Computed values

GGA-PBEsol run on Cs2CrS2 (cesium chromium sulfide) (Ibam) finished: a = 7.083 angstrom, length of lattice vector b = 13.82 angstrom, length of lattice vector c = 6.379 angstrom
GGA-PBE run on InSbTe3 (P-1) finished: a = 4.405 angstrom, length of lattice vector b = 8.450 angstrom, length of lattice vector c = 9.275 angstrom
GGA-PBEsol run on LiGaSSe (Pmn21), Pb substituting for Ga, 1 in 8 finished: a = 3.913 angstrom, length of lattice vector b = 8.257 angstrom, length of lattice vector c = 5.499 angstrom, mean distance between the dopant and its 4 nearest neighbours = 2.791 angstrom, lattice volume change on a per-atom basis = 2.129 %
GGA-PBEsol run on ordered GaP0.5As0.5 (P3m1) finished: a = 3.909 angstrom, length of lattice vector c = 19.34 angstrom
GGA-PBE run on Pd-Ni-Ag compound PdNiAg2 (Pmmm) finished: a = 2.800 angstrom, length of lattice vector b = 3.939 angstrom, length of lattice vector c = 5.592 angstrom, density ρ = 10.25 g/cm³, average nearest-neighbor distance = 2.744 angstrom, min. internuclear distance = 2.706 angstrom
GGA-PBE run on Fe-Co-Ni compound Fe3Co2Ni (P4/mmm), at a (001) biaxial strain of -3% finished: a = 2.780 angstrom
LDA run on ordered InAs0.5Sb0.5 (P-4m2), Sn_{In} center (next to 4 As), Sn doping level: 6.25% finished: a = 4.451 angstrom, length of lattice vector c = 12.42 angstrom, mean distance between the dopant and its 4 nearest neighbours = 2.669 angstrom, lattice volume change on a per-atom basis = 0.805 %
GGA-PBE run on iron palladium (FePd) (R-3m) finished: a = 2.715 angstrom, length of lattice vector c = 13.05 angstrom
PBE+D3(BJ) run on ordered SnS1.25Se0.75 (P1) finished: a = 3.733 angstrom, length of lattice vector b = 6.453 angstrom, length of lattice vector c = 12.42 angstrom
GGA-PBEsol run on Ga2AlAs3 (gallium aluminum arsenide) (Imm2) finished: a = 4.027 angstrom, length of lattice vector b = 12.07 angstrom, length of lattice vector c = 5.678 angstrom
r²SCAN run on Ti3MoN2 (titanium molybdenum nitride) (Imm2) finished: a = 4.167 angstrom, length of lattice vector b = 4.178 angstrom, length of lattice vector c = 8.596 angstrom, density ρ = 5.937 g/cm³, average nearest-neighbor distance = 2.026 angstrom, min. internuclear distance = 1.982 angstrom
r²SCAN run on Mo-Al compound MoAl5 (P6_322), Cd_{Al} center (site 2 of 3), substitution level 1/30 finished: a = 4.896 angstrom, length of lattice vector c = 8.839 angstrom, mean distance between the dopant and its 12 nearest neighbours = 2.830 angstrom, lattice volume change on a per-atom basis = 1.278 %